- amorphous In-Ga-Zn oxide (In:Ga:Zn = 2:3:1), H on metal at an O vacancy holding two H (charge 0): HSE06 on r2SCAN geometries (remark: such values missed their lab check, which had only other elements; a learned potential made the glass; some sites include a lasting rearrangement of the glass) size of the quadrupole coupling C_Q of ²H (mean over 16 sites) 0.075 MHz, size of the quadrupole coupling C_Q of ²H (lowest of 16 sites) 0.038 MHz, size of the quadrupole coupling C_Q of ²H (highest of 16 sites) 0.109 MHz, scatter (1σ) of the size of the quadrupole coupling C_Q of ²H (over 16 sites) 0.018 MHz
- amorphous GaZnO_x (Ga/Zn = 5/1), H on metal at an O vacancy holding one H (charge +1): HSE06 on r2SCAN geometries (remark: such values missed their lab check, which had only other elements; a learned potential made the glass; some sites include a lasting rearrangement of the glass) size of the quadrupole coupling C_Q of ²H (mean over 24 sites) 0.082 MHz, size of the quadrupole coupling C_Q of ²H (lowest of 24 sites) 0.061 MHz, size of the quadrupole coupling C_Q of ²H (highest of 24 sites) 0.109 MHz, scatter (1σ) of the size of the quadrupole coupling C_Q of ²H (over 24 sites) 0.013 MHz, size of the quadrupole coupling C_Q of ²H (mean over the 7 sites where it's bonded to 1 Ga) 0.079 MHz, size of the quadrupole coupling C_Q of ²H (mean over the 14 sites where it's bonded to 2 Ga) 0.084 MHz
- low-density a-InGaZnO4 (ρ = 5.53 g/cm³), hydroxyl's H at interstitial H (charge +1): LAK on r2SCAN geometries (remark: such values missed their lab check, which had only other elements; a learned potential made the glass; some sites aren't minima in HSE06; some sites include a lasting rearrangement of the glass) size of the quadrupole coupling C_Q of ²H (mean over 37 sites) 0.252 MHz, size of the quadrupole coupling C_Q of ²H (lowest of 37 sites) 0.121 MHz, size of the quadrupole coupling C_Q of ²H (highest of 37 sites) 0.309 MHz, scatter (1σ) of the size of the quadrupole coupling C_Q of ²H (over 37 sites) 0.048 MHz, size of the quadrupole coupling C_Q of ²H (mean over the 7 sites where its O is bonded to 1 Ga and 2 Zn) 0.259 MHz, size of the quadrupole coupling C_Q of ²H (mean over the 6 sites where its O is bonded to 2 In) 0.270 MHz
- amorphous InZnO_x (In/Zn = 1/2), hydroxyl's H at an O vacancy holding two H (charge +2): r2SCAN meta-GGA (remark: such values missed their lab check, which had only other elements; a learned potential made the glass) size of the quadrupole coupling C_Q of ²H (mean over 7 sites) 0.241 MHz, size of the quadrupole coupling C_Q of ²H (lowest of 7 sites) 0.187 MHz, size of the quadrupole coupling C_Q of ²H (highest of 7 sites) 0.296 MHz, scatter (1σ) of the size of the quadrupole coupling C_Q of ²H (over 7 sites) 0.043 MHz
- amorphous InZnO_x (In/Zn = 5/1), H on metal at interstitial H (charge -1): HSE06 on r2SCAN geometries (remark: such values missed their lab check, which had only other elements; a learned potential made the glass; some sites aren't minima in HSE06; some sites include a lasting rearrangement of the glass; most sites probably have a lower form) size of the quadrupole coupling C_Q of ²H (mean over the 4 sites where it's bonded to 1 In and 1 Zn) 0.054 MHz
- amorphous mixed oxide of indium, gallium and zinc in the atomic proportions 3:2:1, hydroxyl's H at interstitial H (charge +1): HSE06 on r2SCAN geometries (remark: such values missed their lab check, which had only other elements; a learned potential made the glass; some sites include a lasting rearrangement of the glass) size of the quadrupole coupling C_Q of ²H (mean over the 8 sites where its O is bonded to 2 In and 1 Ga) 0.234 MHz, size of the quadrupole coupling C_Q of ²H (mean over the 4 sites where its O is bonded to 2 In and 1 Zn) 0.246 MHz, size of the quadrupole coupling C_Q of ²H (mean over the 5 sites where its O is bonded to 1 In and 1 Ga) 0.197 MHz